{"formula": "CsGa7", "sg": "R-3m", "case": "r2SCAN structure", "xc": "r2SCAN + Boltzmann transport with a constant mean free path", "remark": "this method missed its lab check; so anisotropic that a polycrystal's value can lie far from the mean", "Hall carrier density at 295 K from the absolute value of the average Hall coefficient [×10²² cm⁻³]": 0.113, "Hall mobility per nm of mean free path at 295 K [cm² V⁻¹ s⁻¹]": 11.2}